Task: estimate the WC result for a Ge-on-Al substitution in Li$_{5}$AlS$_{4}$ (space group P2$_{1}$/m, No. 11) (substitution level 1/4).
Answer: total spin moment m$_{s}$ of the cell 1 μB and largest on-site spin moment 0.195 μB

Task: estimate the HSE result for Mg2CdSe3 (space group C2/m).
Answer: average volume per atom 21.3 Å³/atom

Task: estimate the GGA-PBEsol result for Sc$_{5}$CuS$_{8}$ (space group F$\bar{4}$3m, No. 216).
Answer: average volume per atom 20.5 Å³/atom

Q: What does r²SCAN+rVV10 give for Pt$_{2}$Ni$_{3}$B$_{2}$ (space group C2/m, No. 12)?
A: The ΔH$_{f}$ is -0.24 eV per atom.

Task: estimate the PET-OMat-S (machine-learned potential) result for NbVCu$_{4}$ (space group C2/m, No. 12).
Answer: average volume per atom 13.2 Å³/atom

Q: What does r²SCAN+SOC give for a neutral Nb vacancy (next to 8 Nb) in TiNb3 (space group Fm-3m) (32-atom cell)?
A: The density of states N(E) averaged over approximately E$_{F}$ ± 0.4 eV is 1.295 states/eV per atom.

Task: estimate the MEAM (force field) result for Ti7Ni6 (space group R-3m).
Answer: VRH shear modulus G 44.80 GPa, Young's modulus (Voigt–Reuss–Hill average) 121.1 GPa, elastic stiffness constant C$_{11}$ 231.0 GPa, elastic stiffness constant C$_{12}$ 97.63 GPa, elastic stiffness constant C$_{13}$ 92.12 GPa and elastic stiffness constant C$_{33}$ 203.7 GPa

Q: What does HSE12 give for the (110) surface of ordered FrBr$_{0.4}$I$_{0.6}$ (space group C2/m, No. 12) (20.3 Å thick)?
A: The electron affinity is 1.47 eV.

Task: estimate the GGA-PBEsol result for an Au-on-Hg substitution (site 1 of 3) in BeHg$_{5}$Te$_{6}$ (space group Cm, No. 8) (substitution level 1/15).
Answer: substitution energy E$_{sub}$ 0.61 eV

Q: What does GGA-PBEsol give for the (110) surface of BaRu2O8 (space group C2/m) (9.4 Å film)?
A: The total magnetic moment per atom is 0.18 μB per atom.

Task: estimate the vdW-DF-C09 result for the (10$\bar{1}$0) surface of Ti$_{3}$TaSn$_{2}$ (space group P$\bar{3}$m1, No. 164) (8.1 Å thick).
Answer: density of states N(E) averaged over approximately E$_{F}$ ± 0.2 eV 1.165 states/eV per atom

Task: estimate the r²SCAN+SOC result for the (100) surface of Ta$_{3}$WMo$_{2}$ (space group Cmmm, No. 65) (9.2 Å thick) (remark: doubtful).
Answer: density of states N(E) averaged over approximately E$_{F}$ ± 0.2 eV 0.798 states/eV per atom

Task: estimate the r²SCAN result for a two-dimensional (2D) nanosheet of MoSeTe (space group Pnnm, No. 58) (2-layer stack).
Answer: ionization potential (IP) 5.12 eV

Task: estimate the HSE result for Mo2C (space group P-31m).
Answer: density of states N(E) averaged over approximately E$_{F}$ ± 0.4 eV 0.503 states/eV per atom

Task: estimate the CAM-B3LYP result for a neutral Ge-on-Si antisite (site 1 of 4) in Si8C7Ge (space group Amm2) (32-atom cell).
Answer: calculated largest gap near E$_{F}$ 4.009 eV and calculated electronic gap between occupied and empty levels 4.009 eV

Q: What does GGA-PBEsol give for ordered CoAs$_{0.25}$Sb$_{0.75}$ (space group Pmm2, No. 25)?
A: The lattice constant a is 3.750 Å, the unit-cell edge length b is 5.091 Å and the c lattice constant is 6.491 Å.

Task: estimate the HSE03 result for the (100) surface of Ag$_{2}$CuPS$_{4}$ (space group I$\bar{4}$, No. 82) (11.1 Å thick).
Answer: electron affinity 3.79 eV

Q: What does LDA give for Cr$_{2}$RhN (space group P$\bar{6}$m2, No. 187)?
A: The density of states N(E) averaged over approximately E$_{F}$ ± 0.4 eV is 0.898 states/eV per atom.

Task: estimate the GGA-PBEsol result for the (100) surface of Ni3GeSe4 (space group I-42m) (10.7 Å film).
Answer: electron work function 4.70 eV

Q: What does SevenNet-0+D3(BJ) (machine-learned potential) give for a neutral O vacancy (site 3 of 4) in Lu2Si2O7 (space group P21/c) (44-atom cell, from the pure elements)?
A: The formation energy is 6.77 eV.

Task: estimate the GGA-PBEsol result for Ti2HfIr2CoAl2 (space group P-4m2).
Answer: density of states N(E) averaged over approximately E$_{F}$ ± 0.4 eV 0.739 states/eV per atom

Task: estimate the r²SCAN+rVV10 result for CdSbO$_{2}$Cl (space group P2$_{1}$/m, No. 11).
Answer: average volume per atom 17.8 Å³/atom

Task: estimate the HSE result for a neutral Se-site vacancy (site 3 of 3) in LaY$_{4}$Se$_{5}$ (space group R$\bar{3}$m, No. 166) (30-atom supercell, elemental reference states) (remark: doubtful: it includes the strain energy of another functional's geometry).
Answer: formation energy 4.39 eV

Task: estimate the r²SCAN result for the (001) surface of FePSe (space group P2$_{1}$/c, No. 14) (7.9 Å thick).
Answer: mean distance to the closest neighbouring atom 2.191 Å, geometric slab thickness excluding atomic radii 6.397 Å and shortest interatomic distance d$_{min}$ 2.093 Å